According to detailed balance with unit sticking on r2SCAN+rVV10//rev-vdW-DF2, CH2CCHCCH adsorbed on Mo(321) (remark: the same calculation in rev-vdW-DF2 missed its lab check on binding energies) has a base-10 logarithm of the desorption rate constant in s⁻¹ at 200 °C of -48.3, a base-10 logarithm of the desorption rate constant in s⁻¹ at 300 °C of -36.4 and a base-10 logarithm of the desorption rate constant in s⁻¹ at 400 °C of -28.1.
According to detailed balance with unit sticking on optB88-vdW//rev-vdW-DF2, SiH<sub>3</sub>N(CH<sub>3</sub>)<sub>2</sub>/MoSi<sub>2</sub>(10-11) (hexagonal phase, Si termination) (remark: the same calculation in rev-vdW-DF2 missed its lab check on binding energies) has a base-10 logarithm of the desorption rate constant in s⁻¹ at 200 °C of 10.1, a base-10 logarithm of the desorption rate constant in s⁻¹ at 300 °C of 11.3 and a base-10 logarithm of the desorption rate constant in s⁻¹ at 400 °C of 12.1.
According to detailed balance with unit sticking on optB88-vdW//rev-vdW-DF2, Ru(C2H5)Cp(CO)2 adsorbed on Ru(10-11) (remark: the same calculation in rev-vdW-DF2 missed its lab check on binding energies; some starts fell apart, so it may be short-lived) has a base-10 logarithm of the desorption rate constant in s⁻¹ at 200 °C of -13.9, a base-10 logarithm of the desorption rate constant in s⁻¹ at 300 °C of -8.0 and a base-10 logarithm of the desorption rate constant in s⁻¹ at 400 °C of -3.9.
According to detailed balance with unit sticking on optB88-vdW//rev-vdW-DF2, adsorbed cyclic CH(SiCl<sub>3</sub>)CHCHCHCH on the NiSi(111) surface exposing both Ni and Si (remark: the same calculation in rev-vdW-DF2 missed its lab check on binding energies) has a base-10 logarithm of the desorption rate constant in s⁻¹ at 200 °C of -0.1, a base-10 logarithm of the desorption rate constant in s⁻¹ at 300 °C of 3.3 and a base-10 logarithm of the desorption rate constant in s⁻¹ at 400 °C of 5.7.
According to detailed balance with unit sticking on optB88-vdW//rev-vdW-DF2, CoH(PF<sub>3</sub>)<sub>4</sub>* on Al/Co-terminated CoAl(110) (remark: the same calculation in rev-vdW-DF2 missed its lab check on binding energies) has a base-10 logarithm of the desorption rate constant in s⁻¹ at 200 °C of 10.5, a base-10 logarithm of the desorption rate constant in s⁻¹ at 300 °C of 11.7 and a base-10 logarithm of the desorption rate constant in s⁻¹ at 400 °C of 12.5.
At the detailed balance with unit sticking on optB88-vdW//rev-vdW-DF2 level, SiH<sub>3</sub>F(ads) on TiSi<sub>2</sub>(021) (C49 structure, Si termination, a < c < b) (remark: the same calculation in rev-vdW-DF2 missed its lab check on binding energies) shows a base-10 logarithm of the desorption rate constant in s⁻¹ at 200 °C of 12.4, a base-10 logarithm of the desorption rate constant in s⁻¹ at 300 °C of 12.9 and a base-10 logarithm of the desorption rate constant in s⁻¹ at 400 °C of 13.2.
At the detailed balance with unit sticking on RPBE//rev-vdW-DF2 level, adsorbed CO on Al-terminated Al<sub>3</sub>Ta(110) (remark: the same calculation in rev-vdW-DF2 missed its lab check on binding energies) shows a base-10 logarithm of the desorption rate constant in s⁻¹ at 200 °C of 11.1, a base-10 logarithm of the desorption rate constant in s⁻¹ at 300 °C of 11.9 and a base-10 logarithm of the desorption rate constant in s⁻¹ at 400 °C of 12.4.
According to detailed balance with unit sticking on r2SCAN+rVV10//rev-vdW-DF2, CH3OH adsorbed on Si-terminated MnP-type RhSi(011) (axes b < a < c) (remark: the same calculation in rev-vdW-DF2 missed its lab check on binding energies) has a base-10 logarithm of the desorption rate constant in s⁻¹ at 200 °C of 5.9, a base-10 logarithm of the desorption rate constant in s⁻¹ at 300 °C of 7.6 and a base-10 logarithm of the desorption rate constant in s⁻¹ at 400 °C of 8.8.